Simulation summary

gas-phase dissociative electron attachment e⁻ + PH2(OMe) → PH(OMe) + H⁻ by r2SCAN-D4//ωB97X-D3(BJ) (remark: not checked against measurements) => 0 K thermochemical threshold energy 2.47 eV
gas-phase dissociative ionization e⁻ + Nb(NtBu)Br3 → NbBr3⁺ + NtBu + 2 e⁻ by r2SCAN-D4//ωB97X-D3(BJ) (remark: not checked against measurements) => 0 K thermochemical threshold energy 13.19 eV